Computed values

Crystal  Symmetry  Case  Theory  Calculated bandgap energy [eV]
rhombohedral HfTa3Ti6Ir2  R3m, #160  -  r2SCAN meta-GGA  0.00
In3Al2N3As2  R3m  at 1.5 GPa  HSE06 hybrid DFT  0.00